First-principles data

ScGe (Cmcm, #63)
functional: r²SCAN
Bader volume averaged over Sc sites: 12.0 Å³
Bader volume averaged over Ge sites: 26.1 Å³

EuHP4O12 (P-1, #2)
functional: r²SCAN
Bader volume averaged over Eu sites: 15.2 Å³
Bader volume averaged over H sites: 1.4 Å³
Bader volume averaged over P sites: 2.8 Å³
Bader volume averaged over O sites: 16.5 Å³

La4Rh2Ag (Cc, #9)
functional: r²SCAN
Bader volume averaged over La sites: 25.1 Å³
Bader volume averaged over Rh sites: 30.5 Å³
Bader volume averaged over Ag sites: 30.6 Å³

NbCrB4 (Immm, #71)
functional: r²SCAN
Bader volume averaged over Nb sites: 11.1 Å³
Bader volume averaged over Cr sites: 8.9 Å³
Bader volume averaged over B sites: 8.1 Å³

Ga2BiAs (I-42d)
functional: r²SCAN+rVV10
Bader volume averaged over Ga sites: 19.6 Å³
Bader volume averaged over Bi sites: 37.6 Å³
Bader volume averaged over As sites: 29.7 Å³

CuAuAl2Te4 (I-4)
functional: r²SCAN+rVV10
Bader volume averaged over Cu sites: 16.9 Å³
Bader volume averaged over Au sites: 28.6 Å³
Bader volume averaged over Al sites: 8.7 Å³
Bader volume averaged over Te sites: 40.8 Å³

ordered ZrSe1.5S0.5 (Pmn21, #31)
functional: r²SCAN+rVV10
Bader volume averaged over Zr sites: 13.0 Å³
Bader volume averaged over Se sites: 32.2 Å³
Bader volume averaged over S sites: 29.4 Å³

Cs2AgCdCl5 (Cmc21, #36)
functional: r²SCAN+rVV10
Bader volume averaged over Cs sites: 36.4 Å³
Bader volume averaged over Ag sites: 24.9 Å³
Bader volume averaged over Cd sites: 16.6 Å³
Bader volume averaged over Cl sites: 31.9 Å³

Ge5AsTe4 (I4/mmm)
functional: r²SCAN+rVV10
Bader volume averaged over Ge sites: 19.5 Å³
Bader volume averaged over As sites: 25.2 Å³
Bader volume averaged over Te sites: 31.2 Å³

C16H14N2O3S2 (P-1, #2)
functional: r²SCAN+rVV10
Bader volume averaged over C sites: 10.0 Å³
Bader volume averaged over H sites: 6.8 Å³
Bader volume averaged over O sites: 17.0 Å³
Bader volume averaged over N sites: 15.5 Å³
Bader volume averaged over S sites: 17.0 Å³

C8H20Br2N2 (P21/c, #14)
functional: r²SCAN+rVV10
Bader volume averaged over C sites: 8.5 Å³
Bader volume averaged over H sites: 5.5 Å³
Bader volume averaged over N sites: 7.2 Å³
Bader volume averaged over Br sites: 39.5 Å³

Sr2InTaO6 (I4/m, #87)
functional: r²SCAN
Bader volume averaged over Sr sites: 16.4 Å³
Bader volume averaged over In sites: 11.0 Å³
Bader volume averaged over Ta sites: 8.8 Å³
Bader volume averaged over O sites: 13.6 Å³

ordered Mg1.5Zn0.5Pt (Cmmm, #65)
functional: r²SCAN
Bader volume averaged over Mg sites: 5.4 Å³
Bader volume averaged over Pt sites: 29.3 Å³
Bader volume averaged over Zn sites: 20.9 Å³

Mg3TiPt12 (P4/mmm, #123)
functional: r²SCAN
Bader volume averaged over Mg sites: 4.9 Å³
Bader volume averaged over Ti sites: 8.6 Å³
Bader volume averaged over Pt sites: 18.2 Å³

Mo2MnSnN (P4/mmm, #123)
functional: r²SCAN
Bader volume averaged over Mo sites: 15.3 Å³
Bader volume averaged over Mn sites: 11.0 Å³
Bader volume averaged over Sn sites: 19.7 Å³
Bader volume averaged over N sites: 8.9 Å³

Ba2La2MnW2O12 (R-3m, #166)
functional: r²SCAN+U
Bader volume averaged over Ba sites: 22.0 Å³
Bader volume averaged over La sites: 18.2 Å³
Bader volume averaged over Mn sites: 8.7 Å³
Bader volume averaged over W sites: 8.5 Å³
Bader volume averaged over O sites: 12.7 Å³

Mn3PdPt4 (Cmmm, #65)
functional: r²SCAN
Bader volume averaged over Mn sites: 10.1 Å³
Bader volume averaged over Pd sites: 14.8 Å³
Bader volume averaged over Pt sites: 18.3 Å³

Sc8CoAl2 (Immm, #71)
functional: r²SCAN
Bader volume averaged over Sc sites: 15.0 Å³
Bader volume averaged over Co sites: 34.8 Å³
Bader volume averaged over Al sites: 38.5 Å³

BaRhOF4 (Pbcm, #57)
functional: r²SCAN
Bader volume averaged over Ba sites: 23.1 Å³
Bader volume averaged over Rh sites: 10.7 Å³
Bader volume averaged over O sites: 11.9 Å³
Bader volume averaged over F sites: 13.2 Å³

RuPtSb6 (C2/m, #12)
functional: r²SCAN+rVV10
Bader volume averaged over Ru sites: 19.4 Å³
Bader volume averaged over Pt sites: 23.4 Å³
Bader volume averaged over Sb sites: 26.4 Å³

RaAc2F8 (C2/m)
functional: r²SCAN
Bader volume averaged over Ra sites: 27.8 Å³
Bader volume averaged over Ac sites: 20.9 Å³
Bader volume averaged over F sites: 15.6 Å³

Ba2OF2 (Ibam)
functional: r²SCAN
Bader volume averaged over Ba sites: 27.1 Å³
Bader volume averaged over O sites: 20.7 Å³
Bader volume averaged over F sites: 18.4 Å³

Ca5Rh2Sn (I4/mcm, #140)
functional: r²SCAN
Bader volume averaged over Ca sites: 16.3 Å³
Bader volume averaged over Rh sites: 36.7 Å³
Bader volume averaged over Sn sites: 62.6 Å³

CuAg2Zn3 (C2/m, #12)
functional: r²SCAN
Bader volume averaged over Cu sites: 13.3 Å³
Bader volume averaged over Ag sites: 16.9 Å³
Bader volume averaged over Zn sites: 13.7 Å³

SrFe2Al10 (Cmcm, #63)
functional: r²SCAN
Bader volume averaged over Sr sites: 17.0 Å³
Bader volume averaged over Fe sites: 23.4 Å³
Bader volume averaged over Al sites: 14.6 Å³

La2Au4SnSb (P-3m1, #164)
functional: r²SCAN
Bader volume averaged over La sites: 21.4 Å³
Bader volume averaged over Au sites: 24.5 Å³
Bader volume averaged over Sn sites: 25.2 Å³
Bader volume averaged over Sb sites: 27.4 Å³

IrSbXeF12 (Cc)
functional: r²SCAN+rVV10
Bader volume averaged over Ir sites: 10.9 Å³
Bader volume averaged over Sb sites: 8.3 Å³
Bader volume averaged over Xe sites: 32.1 Å³
Bader volume averaged over F sites: 14.7 Å³

TiNi4Pt7 (P-1, #2)
functional: r²SCAN
Bader volume averaged over Ti sites: 8.6 Å³
Bader volume averaged over Ni sites: 10.5 Å³
Bader volume averaged over Pt sites: 16.6 Å³

Ca3Rh4Al12 (P63/mmc)
functional: r²SCAN
Bader volume averaged over Ca sites: 13.4 Å³
Bader volume averaged over Rh sites: 35.7 Å³
Bader volume averaged over Al sites: 11.4 Å³

Pd7As (Fm-3m, #225)
functional: r²SCAN
Bader volume averaged over Pd sites: 14.9 Å³
Bader volume averaged over As sites: 15.1 Å³

Bi2OS2 (P4/nmm, #129)
functional: r²SCAN+rVV10
Bader volume averaged over Bi sites: 20.7 Å³
Bader volume averaged over O sites: 12.0 Å³
Bader volume averaged over S sites: 27.5 Å³

Nb5Ru6Au (Immm)
functional: r²SCAN
Bader volume averaged over Nb sites: 12.8 Å³
Bader volume averaged over Ru sites: 17.6 Å³
Bader volume averaged over Au sites: 18.7 Å³